First-principles data

We ran LDA on neutral antisite Se on the S sublattice (site 2 of 2) in ordered PbS₀.₇₅Se₀.₂₅ [Cmmm, #65] (periodic cell with 32 atoms) and found that its calculated width of the largest electronic gap close to EF is 0.286 eV and its calculated E_LUMO − E_HOMO is 0.286 eV. When a neutral O vacancy (next to 1 Cd and 3 Mg) in MgCdZn2O4 [R3m] (32-atom cell) is calculated with r²SCAN, the mean radial displacement of the defect's first coordination shell (positive outward) is -0.043 Å and the largest displacement of a host atom is 0.365 Å. We ran GAM on a (1 1 0)-oriented Cu₃NiPt₂ surface [C2/m, #12] (10.1 Å thick) and found that its electron work function is 4.57 eV. We ran MACE-MPA-0 (machine-learned potential) on Hf4FeGa [P4/mcc] (remark: without LO-TO splitting) and found that its ω_max(Γ) is 268 1/cm. We ran SevenNet-l3i5 (machine-learned potential) on CoIr₂ [I4/mmm, #139] and found that its heat of formation is -0.03 eV/atom. When IrFeTi₂ [P4/mmm, #123] is calculated with PBEsol, the lattice constant a is 2.980 Å and the c-axis lattice parameter is 6.117 Å. When MoCaBa₂O₆ [C2/m, #12] is calculated with r2SCAN50, the calculated width of the largest electronic gap close to EF is 6.686 eV and the calculated E_LUMO − E_HOMO is 6.686 eV. We ran HSE06 on a substitutional B impurity at the Si site (site 2 of 5) in Sn₂Si₅ [C2/m, #12] (1 out of 30) and found that its substitution energy is 1.56 eV. When RbCdSbBr2Cl4 [C2] is calculated with rSCAN, the calculated band-gap energy is 3.55 eV. When the (0001) surface of hexagonal LaBr3 [P63/m] (11.1 Å film) is calculated with LDA, the VBM depth below vacuum is 6.81 eV. We ran r²SCAN on a neutral Al vacancy (4-fold site) in BaZnAl3 [I4mm] (45-atom cell) and found that its mean radial displacement of the defect's first coordination shell (positive outward) is 0.035 Å and its largest displacement of a host atom is 0.182 Å. When a substitutional S impurity at the O site in Al₂Sc₆O [Fm3̄m, #225] (1 out of 4) is calculated with HSE06, the electronic DOS in a window of about ±0.4 eV centered on the Fermi energy is 0.786 states/eV per atom. When a (0001)-oriented IrCaO₃ surface [R3̄, #148] (9.7 Å thick) is calculated with PBEsol, the maximum spin magnetic moment on a single atom is 0.486 μB. We ran vdW-DF-cx on a (101̄0)-oriented TaBaSe₃ surface [P6₃/mmc, #194] (18.4 Å thick) (remark: doubtful: it includes the strain energy of another functional's geometry) and found that its specific surface energy is 0.42 J m⁻². When Ba2C2Br [C2/c] is calculated with LDA (remark: doubtful: it includes the strain energy of another functional's geometry), the heat of formation is -0.74 eV/atom. We ran PBEsol on a (0001)-oriented Cu₃Ni₂Pt surface [R3̄m, #166] (6.3 Å thick) and found that its electronic DOS in a window of about ±0.2 eV centered on the Fermi energy is 0.984 states/eV per atom and its maximum spin magnetic moment on a single atom is 0.611 μB.